Computed values

Calculations on diethylzinc on a clean tantalum (110) surface (molecularly adsorbed at 0.81 per nm²) with r2SCAN+rVV10 (remark: this method missed its lab check; at best metastable, as a reacted form is lower in r2SCAN+rVV10) yield an adsorption energy (negative if bound) of -2.03 eV.
Calculations on CF₃COOH on β-Si₃N₄(0001) (6.0 F/nm², 6.0 NH/nm²) (molecularly adsorbed at 0.67 per nm²) with RPBE-D3//r2SCAN+rVV10 (remark: not checked against measurements) yield an adsorption energy (negative if bound) of -0.48 eV.
With r2SCAN+rVV10, we obtain for MeSO3H adsorbed on Co(0001), with a full layer of H in fcc hollows (molecularly adsorbed at 1.19 per nm²) (remark: not checked against measurements) an adsorption energy (negative if bound) of -0.42 eV.
With rev-vdW-DF2, we obtain for RhCl(PF₃)₂ on Cl/Rh(111) at an Cl precoverage of 6.4 atoms/nm² (in-plane cell area 1.57 nm²) (remark: this method missed its lab check on clean surfaces) an adsorption energy (negative if bound) of -1.91 eV.
With HSE06-D3//r2SCAN+rVV10, we obtain for SiH₂Cl₂ on the clean wurtzite ZnO(10-10) surface (molecularly adsorbed at 0.75 per nm²) (remark: not checked against measurements; partly dissociated, with a bond stretched by over 18%; a bond of the surface opens) an adsorption energy (negative if bound) of -2.89 eV.
With RPBE-D3//r2SCAN+rVV10, we obtain for SOCl₂ on Si(100)-(2×1) with each dimer atom capped by a single H (molecularly adsorbed at 0.85 per nm²) (remark: not checked against measurements; at best metastable, as a reacted form is lower in r2SCAN+rVV10) an adsorption energy (negative if bound) of -0.30 eV.
Calculations on NMe3 adsorbed on amorphous Al2O3 with 7.2 OH per nm² (coverage 0.90 per nm², intact) with r2SCAN+rVV10 (remark: not checked against measurements; one small patch, and a learned potential made the glass; the surface is metastable, as it has a lower form) yield an adsorption energy (negative if bound) of -1.41 eV.
With HSE06-D3//r2SCAN+rVV10, we obtain for NH₃ adsorbed on bare tetragonal SrTiO₃(001) with SrO termination (molecularly adsorbed at 0.83 per nm²) (remark: the real surface's reconstruction is left out) an adsorption energy (negative if bound) of -0.78 eV.
Calculations on SiMe2Cl2 adsorbed on Ir(111), with a quarter layer of O in fcc hollows (2×2) (coverage 0.98 per nm², intact) with rev-vdW-DF2 (remark: not checked against measurements; at best metastable, as a reacted form is lower in r2SCAN+rVV10) yield an adsorption energy (negative if bound) of -0.69 eV.
Calculations on SiH₂Cl₂ on the bare (101) surface of anatase TiO₂ (molecularly adsorbed at 0.86 per nm²) with RPBE-D3//r2SCAN+rVV10 (remark: not checked against measurements; at best metastable, as a reacted form is lower in r2SCAN+rVV10) yield an adsorption energy (negative if bound) of -0.56 eV.
With rev-vdW-DF2//r2SCAN+rVV10, we obtain for SiI₄ adsorbed on α-cristobalite SiO₂(101) with 2.4 × 10¹⁴ OSiMe3 and 2.4 × 10¹⁴ OH per cm² (molecularly adsorbed at 0.61 per nm²) (remark: not checked against measurements; distant slab atoms move, so it may depend on the cell's size; one of several forms of this termination) an adsorption energy (negative if bound) of -0.45 eV.
With rev-vdW-DF2//r2SCAN+rVV10, we obtain for Mo(CO)₆ on H-terminated Si₀.₅Ge₀.₅(100)-(2×1), with one H per dimer atom (molecularly adsorbed at 0.82 per nm²) (remark: not checked against measurements; one random arrangement of the alloy) an adsorption energy (negative if bound) of -0.36 eV.
With optB88-vdW//rev-vdW-DF2, we obtain for O₂* on Si-terminated t-MoSi₂(112) (remark: the same calculation in rev-vdW-DF2 missed its lab check; the surface itself rearranges; some starts fell apart, so it may be short-lived) an adsorption energy (negative if bound) of -2.50 eV and a formation energy (against H2O(g) and H2(g)) of 2.27 eV.
With optB88-vdW//rev-vdW-DF2, we obtain for Ti(CH3)2Cp2 adsorbed on Si-terminated C54-TiSi2(111) precovered with 17.6 Ti per nm² (in-plane cell area 1.82 nm²) (remark: the same calculation in rev-vdW-DF2 missed its lab check on clean surfaces; the program warned about an electronic state; it may split as it lands) an adsorption energy (negative if bound) of -2.80 eV.
With r2SCAN+rVV10//rev-vdW-DF2, we obtain for NH₃ on Al/Co-terminated CoAl(110) (remark: the same calculation in rev-vdW-DF2 missed its lab check; the slab's lower magnetic state isn't used) an adsorption energy (negative if bound) of -1.13 eV.
With ωB97M-V//r2SCAN+rVV10, we obtain for O on the clean (001) surface of monoclinic HfO₂ (0.95/nm² coverage) (remark: not checked against measurements; the surface is metastable, as it has a lower form) an adsorption energy (negative if bound) of -2.88 eV and an adsorption energy (against half a free O2 molecule) of -0.21 eV.